Simulation summary

Crystal	Case	Method	Remark	Result
aluminum (100) (clean starting surface, added fluorine coverage 18.9 nm⁻²)	recoil ejection of F from the surface, kick along the outward normal to the F atom, which has 1 F-Al bond to the surface and lies 0.01 Å below the highest atom, 1.27 nm² cell at 0 K, one trajectory after a recoil of 9.075 eV	r2SCAN molecular dynamics	-	site-projected magnetic moment of the F (atomic spheres) at 5.75 fs 0.00 μB; site-projected magnetic moment of the F (atomic spheres) at 12.21 fs 0.00 μB; site-projected magnetic moment of the F (atomic spheres) at 18.4 fs 0.00 μB; site-projected magnetic moment of the F (atomic spheres) at 27.13 fs 0.24 μB; site-projected magnetic moment of the F (atomic spheres) at 37.36 fs 0.35 μB; site-projected magnetic moment of the F (atomic spheres) at 50.8 fs 0.40 μB
hydroxylated monoclinic HfO2(001), with 7.6 bridging OH per nm², then modified (OH replaced by F: 0.9 per nm²)	recoil ejection of F from the surface, kick along the outward normal to the F atom, which has 2 F-Hf bonds to the surface and lies 0.60 Å below the highest atom, 1.06 nm² cell at 0 K, one trajectory after a recoil of 9.518 eV	r2SCAN molecular dynamics	the fragment may still share charge with the slab where its flight was stopped	site-projected magnetic moment of the F (atomic spheres) at 48.25 fs 0.00 μB; site-projected magnetic moment of the F (atomic spheres) at 57.25 fs 0.20 μB